Q: What does DFT (r2SCAN) give for a Ti2HfPdS6(0001) slab (space group No. 148)?
A: The surface formation energy is 0.33 J m-2.

Q: What does DFT (r2SCAN) give for the (100) surface of ZrGa2 (space group Cmmm)?
A: The surface formation energy is 1.25 J m-2.

Task: estimate the DFT (r2SCAN) result for a Ga2RuLa6(11-20) slab (space group No. 189).
Answer: surface formation energy 0.85 J m-2

Task: estimate the DFT (r2SCAN) result for the (100) surface of FeCoNi2 (space group P4/mmm).
Answer: surface formation energy 2.59 J m-2

Q: What does r2SCAN+rVV10 give for a LuLaSe3(101) slab (space group No. 62)?
A: The surface formation energy is 0.71 J m-2.

Q: What does r2SCAN+rVV10 give for a CuYAs2(101) slab (space group No. 129)?
A: The surface formation energy is 1.26 J m-2.

Task: estimate the DFT (r2SCAN) result for a CaSr2Li2Na2Si2N6(111) slab (space group No. 8) (remark: may be polar).
Answer: surface formation energy 0.85 J m-2

Q: What does DFT (r2SCAN) give for the (010) surface of HfSnO4 (space group Pmmm)?
A: The surface formation energy is 1.36 J m-2.

Task: estimate the r2SCAN+rVV10 result for the (013) surface of LiSrSb (space group Pnma).
Answer: surface formation energy 0.79 J m-2

Q: What does DFT (r2SCAN) give for the (001) surface of Hf5BN4 (space group I4/m)?
A: The surface formation energy is 1.75 J m-2.

Task: estimate the DFT (r2SCAN) result for a Na2Se2O5(001) slab (space group No. 11).
Answer: surface formation energy 0.08 J m-2

Q: What does DFT (r2SCAN) give for the (213) surface of SrCrO4 (space group I41/a) (no spin)?
A: The surface formation energy is 0.47 J m-2.